Simulation summary

Crystal, Symmetry, System, measured, Functional, Remark, Result
F6K2MgNi, P4/mmm, -, -, r2SCAN+U, -, net magnetic moment 0.00 μB per atom
AsLa5Pb2 (100) surface, Pbam, -, -, r2SCAN+rVV10, -, work function 2.72 eV
Zr4ReO3(PO4)(P2O7)3, P1, -, -, r²SCAN, -, net magnetic moment 0.00 μB per atom
La5Ir2Hg2, Cmce, -, -, r²SCAN, -, volume 28.9 Å³ per atom
Bi3Sr5 (0001) surface, P63/mcm, -, -, r2SCAN+rVV10, -, work function 2.02 eV
C2SiV4, Cmcm, interstitial Cu atom, -, r²SCAN, -, binding energy of one added Cu atom -4.01 eV; volume that one added Cu atom takes up 15.6 Å³; change of the cell's net moment with one Cu atom added 0.00 μB
Sn4P3, R-3m, -, "density 5.87 g/cm³ (As3Sn4 type, X-ray diffraction)", GGA-PBEsol, -, density 5.96 g/cm³; energy above competing phases -19 meV/atom; states at Fermi level 0.27 per eV per atom
Lu7Bi8AlO32, C2, (111) surface, -, r²SCAN, may be polar, surface energy 1.06 J/m²
Ga8MnV, Pm-3m, "neutral Mn vacancy, in the manganese-rich limit", -, r²SCAN, -, formation energy 3.17 eV
Ga2O6Sr3, P21, neutral O vacancy, -, r²SCAN, -, change of the net moment by a vacancy 0.00 μB
LaMgPd (21-30) surface, P-62m, -, -, GGA-PBEsol, -, surface energy 1.05 J/m²
MoS4Ta (001) surface, Pm, -, -, r2SCAN+D4, -, surface energy 0.17 J/m²